DFT results

We ran PBEsol on HSE06 geometries on a Cu-on-Y substitution (CuY) in cubic Y2O3 in #206 (charge +2, spin 1, on the Y site with 6 O at a mean 2.28 Å, about C1 symmetry, nucleus: Y with 6 O at 2.18 to 2.36 Å, 2.27 Å from the atom with the most spin) (remark: hardly checked against measurements for such a metal; a lower, rearranged state exists; the isotropic part lacks core polarization) and found that its isotropic ⁸⁹Y hyperfine coupling a is 5.03 MHz and its axial ⁸⁹Y hyperfine coupling b (A∥ = a + 2b) is -1.04 MHz.